Simulation summary

TaTiRu2 (P4/mmm) was studied in r²SCAN-L (remark: doubtful: it includes the strain energy of another functional's geometry), where its alloy formation enthalpy from the Pm3̄m parent compounds TiRu and TaRu equals -22.97 meV per atom.